Simulation summary

r2SCAN+rVV10 run on HfO2 (amorphous, 6.7 surface OH per nm²), surface Hf atom (bonded to 6 O, and to N of the adsorbate; 3.2 Å below the adsorbate-free surface's top heavy atom) beside intact adsorbed SiMe2(NMe2)2, adsorption density 0.84 nm⁻² (remark: one small patch, and a learned potential made the glass) finished: shortest bond length Hf-O = 2.02 Å, longest bond length Hf-O = 2.30 Å, bond length Hf-N (to the adsorbate) = 2.66 Å